Simulation summary

The step running along the [0001] direction on the (10-10) facet of Co (P63/mmc) (monolayer-high step on the unreconstructed (2-1-10) vicinal surface, 3.7 Å wide terraces with closely spaced top two planes, edge termination second lowest in PBEsol energy, with 5-fold coordinated Co as its least coordinated atom) was studied in r2SCAN+rVV10 on rescaled PBEsol geometries (remark: this method missed its lab check; a single point with large forces left, so relaxing it would change the energy), where its step formation energy per period equals 1046 meV and its step formation energy per length equals 261.2 meV/Å.

Within GGA-PBEsol, the open step along [11-2] on the Ti-ended (111) surface of TiN (Fm-3m) (unreconstructed, one layer high, from the vicinal (153) surface with terraces 4.5 Å wide, lowest-energy edge termination in PBEsol at midway chemical potentials, whose least coordinated atom is Ti with 3 neighbours, with 1 more N atom per period than the crystal and its terraces would have) (remark: the same calculation in r2SCAN+rVV10 missed its lab check; the unreconstructed terrace may be unstable against steps) is found to have a step formation energy per period (chemical potentials midway between the pure elements' limits) of -810 meV, a step formation energy per length (chemical potentials midway between the pure elements' limits) of -157.0 meV/Å, a step formation energy per period (Ti-rich, at pure Ti's chemical potential) of 1134 meV and a step formation energy per period (N-rich, at pure N's chemical potential) of -2753 meV.